Simulation summary

A Ga atom (bonded to 4 O; 3.39 Å from the defect) at an O vacancy holding one H (charge +1; as H on metal; the missing O was bonded to 1 In and 2 Ga; nearest metals In at 2.0 Å, Ga at 2.7 Å, Ga at 2.9 Å, Zn at 3.2 Å and Zn at 3.3 Å) in low-density amorphous InGaZnO4 (4.75 g/cm³) was studied in LAK on r2SCAN geometries (remark: such values missed their lab check; a learned potential made the glass; includes a lasting rearrangement of the glass), where its NQCC C_Q for Ga-71 equals -14.2 MHz.